compound, symmetry, system, theory, E_vac − EF [eV]
Sc4Ru3Al(0001) surface, R-3m, terminated by Al over Sc, r²SCAN, 3.85
Mn2CoAl3(100) surface, P4/mmm, terminated by 3 Al over Mn2Co, r²SCAN, 3.64
polonium(100) surface, Pm-3m, terminated by Po over Po, r²SCAN+rVV10, 4.54
TiPdGe(001) surface, Pnma, terminated by Pd over Ge, r²SCAN, 4.33
La3BiAsO, P21/m, "(001) surface, ending in O over La", r²SCAN+rVV10, 2.48
VRh3(100) surface, Pm-3m, terminated by 2 Rh over VRh, r²SCAN, 4.59
RuZn3(101) surface, I4/mmm, terminated by Zn over Zn and Ru, r²SCAN, 4.23
Fe7Ir, P4/mmm, "(100) surface, ending in Fe3Ir over 4 Fe", r²SCAN, 4.93
MgRhTeO6(0001) surface, P-31c, terminated by a half layer of Mg over 3 O, r²SCAN, 7.63
La5Pb3(10-10) surface, P63/mcm, terminated by LaPb over La, r²SCAN, 2.94
Y3MgRuIr2Zn2(011) surface, Amm2, terminated by a half layer of Mg over YRuZn, r²SCAN, 3.33
Cu2GaAl3(001) surface, P-4m2, terminated by a half layer of Cu over GaAl, r²SCAN, 4.31
LaNi2In(101) surface, Pmma, terminated by a half layer of Ni over La, r²SCAN, 2.98
Sc3CuO(010) surface, Cmcm, terminated by a half layer of Sc over 2 O, r²SCAN, 2.89
ThCr2Si2-type SrCo2P2(001) surface, -, terminated by a half layer of Sr over P, r²SCAN, 1.83
LaPt2In7, I4/mmm, "(101) surface, ending in In over Pt", r²SCAN, 3.92
Pt5AgSi(101) surface, P4/mmm, terminated by a half layer of Pt over Pt and AgSi, r²SCAN, 5.09
La2CuGe6(001) surface, Amm2, terminated by 2 Ge over 2 Ge and Cu, r²SCAN, 4.62
Hf4ZrC4(110) surface, I4/m, terminated by HfC over C, r²SCAN, 3.44
Y4SnTe3(100) surface, I4/mmm, terminated by Y4SnTe3 over Y4SnTe3, r²SCAN+rVV10, 3.19
Fe3Ni2Pd(001) surface, Cmmm, terminated by 3 Fe over Ni2Pd, r²SCAN, 4.58
antiperovskite Mn3PtN(111) surface, -, terminated by Mn3Pt over N, r²SCAN, 4.26
NdPt2, Fd-3m, "(111) surface, ending in half a plane of Nd over 3 Pt", r²SCAN, 2.78
GdCd2(10-11) surface, P6/mmm, terminated by Cd over Gd, r²SCAN, 3.54
HfNi2Si2(001) surface, I4/mmm, terminated by Si over 2 Ni, r²SCAN, 4.46
Ca2PdPtZn, Imm2, "(011) surface, ending in Pd over Ca", r²SCAN, 3.20
RuAl6(001) surface, Cmcm, terminated by 2 Al over Al, r²SCAN, 4.58
BaCu9Ge4(110) surface, I4/mcm, terminated by CuGe over 2 Cu, r²SCAN, 4.64
BaCuAs(10-12) surface, P63/mmc, terminated by CuAs over 2 Ba, r²SCAN+rVV10, 2.83
Nb6RuPd, Pm-3, "(100) surface, ending in half a plane of Nb over Nb2Ru", r²SCAN, 4.15
Fe5SiB2, I4/mcm, "(101) surface, ending in Fe over Si", r²SCAN, 4.39
Ca3Zn4Si4(010) surface, Immm, terminated by Ca3Zn4Si4 over Ca3Zn4Si4, r²SCAN, 3.81